Crystal  Symmetry  Case  Functional  Remark  Phonon frequency (below which 50% of the heat is carried) [THz]  Phonon mean free path (below which 50% of the heat is carried) [nm]
3C-silicon carbide  -  barium atom occupying a carbon lattice site (Ba(C)), BTE-RTA, T = 300 K, q = +4, n_def = 1e20 cm⁻³, carrier-phonon scattering not included  r2SCAN + T-matrix and Boltzmann transport  this method missed its lab check on dopants that give free carriers; the defect's scattering is probably a little low  4.5  240
C  Fd-3m  Si on C's site, neutral, 1e20 defects/cm³, 300 K, relaxation-time approximation  PBEsol (partly with r2SCAN force constants) + T-matrix and Boltzmann transport  the same calculation in r2SCAN missed its lab check  6.8  1300